{"compound": "Zn₂Ga₆Sn", "space_group": "C2/m, monoclinic", "method": "r2SCAN", "average Bader volume per Zn atom [Å³]": 15.5, "average Bader volume per Ga atom [Å³]": 18.4, "average Bader volume per Sn atom [Å³]": 25.4}
{"compound": "MgAgAl₄", "space_group": "C2/m, monoclinic", "method": "r2SCAN", "average Bader volume per Mg atom [Å³]": 5.9, "average Bader volume per Ag atom [Å³]": 23.1, "average Bader volume per Al atom [Å³]": 18.4}
{"compound": "Ca₂Au₄SnGe₃", "space_group": "P4̄m2, tetragonal", "method": "r2SCAN", "average Bader volume per Ca atom [Å³]": 14.7, "average Bader volume per Au atom [Å³]": 25.9, "average Bader volume per Sn atom [Å³]": 22.6, "average Bader volume per Ge atom [Å³]": 19.4}
{"compound": "SrY₂Ni₄Ga₂", "space_group": "C2/m, monoclinic", "method": "r2SCAN", "average Bader volume per Sr atom [Å³]": 18.8, "average Bader volume per Y atom [Å³]": 16.8, "average Bader volume per Ni atom [Å³]": 18.6, "average Bader volume per Ga atom [Å³]": 20.0}
{"compound": "Ta2VRh9", "space_group": "P4/mmm", "method": "r2SCAN", "average Bader volume per Ta atom [Å³]": 12.1, "average Bader volume per V atom [Å³]": 9.2, "average Bader volume per Rh atom [Å³]": 15.1}
{"compound": "LiIn₂PaSe₄", "space_group": "P2/m, monoclinic", "method": "r²SCAN+rVV10", "average Bader volume per Li atom [Å³]": 4.1, "average Bader volume per In atom [Å³]": 27.6, "average Bader volume per Pa atom [Å³]": 20.2, "average Bader volume per Se atom [Å³]": 33.5}
{"compound": "La₈Au₂Zn", "space_group": "C2/m, monoclinic", "method": "r2SCAN", "average Bader volume per La atom [Å³]": 29.7, "average Bader volume per Au atom [Å³]": 36.2, "average Bader volume per Zn atom [Å³]": 32.9}
{"compound": "C₁₈H₂₀N₄O₆", "space_group": "P1̄, triclinic", "method": "r²SCAN+rVV10", "average Bader volume per C atom [Å³]": 8.9, "average Bader volume per H atom [Å³]": 5.2, "average Bader volume per O atom [Å³]": 16.9, "average Bader volume per N atom [Å³]": 13.6}
{"compound": "YPt₉In₂", "space_group": "P4/mmm, tetragonal", "method": "r2SCAN", "average Bader volume per Y atom [Å³]": 12.0, "average Bader volume per Pt atom [Å³]": 17.8, "average Bader volume per In atom [Å³]": 12.8}
{"compound": "Mn₄AuAlC₂", "space_group": "P6̄m2, hexagonal", "method": "r2SCAN", "average Bader volume per Mn atom [Å³]": 10.4, "average Bader volume per Au atom [Å³]": 19.7, "average Bader volume per Al atom [Å³]": 14.2, "average Bader volume per C atom [Å³]": 9.6}
{"compound": "LaAgIn₂", "space_group": "Cmcm, orthorhombic", "method": "r2SCAN", "average Bader volume per La atom [Å³]": 25.4, "average Bader volume per Ag atom [Å³]": 24.5, "average Bader volume per In atom [Å³]": 27.5}
{"compound": "Ca₂Zn₄Ga₃Al", "space_group": "P4̄m2, tetragonal", "method": "r2SCAN", "average Bader volume per Ca atom [Å³]": 14.3, "average Bader volume per Zn atom [Å³]": 19.8, "average Bader volume per Ga atom [Å³]": 21.7, "average Bader volume per Al atom [Å³]": 14.6}
{"compound": "CuC₃₂N₈Cl₁₆", "space_group": "C2/m, monoclinic", "method": "r²SCAN+rVV10", "average Bader volume per Cu atom [Å³]": 11.7, "average Bader volume per C atom [Å³]": 8.0, "average Bader volume per N atom [Å³]": 13.2, "average Bader volume per Cl atom [Å³]": 27.9}
{"compound": "LaYAs₂", "space_group": "R3̄m, rhombohedral", "method": "r²SCAN+rVV10", "average Bader volume per La atom [Å³]": 22.4, "average Bader volume per Y atom [Å³]": 16.0, "average Bader volume per As atom [Å³]": 34.6}
{"compound": "Ba₂Mg₃Bi₄", "space_group": "Cmce, orthorhombic", "method": "r²SCAN+rVV10", "average Bader volume per Ba atom [Å³]": 28.6, "average Bader volume per Mg atom [Å³]": 8.7, "average Bader volume per Bi atom [Å³]": 49.0}
{"compound": "Cs3HgCd2Br9", "space_group": "P-3m1", "method": "r²SCAN+rVV10", "average Bader volume per Cs atom [Å³]": 39.2, "average Bader volume per Hg atom [Å³]": 20.3, "average Bader volume per Cd atom [Å³]": 16.5, "average Bader volume per Br atom [Å³]": 36.9}
{"compound": "Ag₂AuGa₂", "space_group": "C2/c, monoclinic", "method": "r2SCAN", "average Bader volume per Ag atom [Å³]": 18.1, "average Bader volume per Au atom [Å³]": 22.1, "average Bader volume per Ga atom [Å³]": 14.9}
{"compound": "SiPN₃", "space_group": "P2₁, monoclinic", "method": "r2SCAN", "average Bader volume per Si atom [Å³]": 3.1, "average Bader volume per P atom [Å³]": 3.4, "average Bader volume per N atom [Å³]": 16.5}
{"compound": "YZr₄S₈", "space_group": "R3̄m, rhombohedral", "method": "r2SCAN", "average Bader volume per Y atom [Å³]": 14.6, "average Bader volume per Zr atom [Å³]": 12.9, "average Bader volume per S atom [Å³]": 28.5}
{"compound": "BaScSb", "space_group": "P4/nmm", "method": "r²SCAN+rVV10", "average Bader volume per Ba atom [Å³]": 32.7, "average Bader volume per Sc atom [Å³]": 16.7, "average Bader volume per Sb atom [Å³]": 48.6}
{"compound": "La₂Ir₅P₂", "space_group": "P4/mmm, tetragonal", "method": "r2SCAN", "average Bader volume per La atom [Å³]": 17.8, "average Bader volume per Ir atom [Å³]": 18.8, "average Bader volume per P atom [Å³]": 14.2}
{"compound": "HfAgIn2", "space_group": "P4/mmm", "method": "r2SCAN", "average Bader volume per Hf atom [Å³]": 16.6, "average Bader volume per Ag atom [Å³]": 21.0, "average Bader volume per In atom [Å³]": 22.1}
{"compound": "MgPd₄P₂", "space_group": "Cmmm, orthorhombic", "method": "r2SCAN", "average Bader volume per Mg atom [Å³]": 6.3, "average Bader volume per Pd atom [Å³]": 18.1, "average Bader volume per P atom [Å³]": 14.8}
{"compound": "La₆Mg₅Al", "space_group": "Cmmm, orthorhombic", "method": "r2SCAN", "average Bader volume per La atom [Å³]": 31.3, "average Bader volume per Mg atom [Å³]": 28.8, "average Bader volume per Al atom [Å³]": 37.3}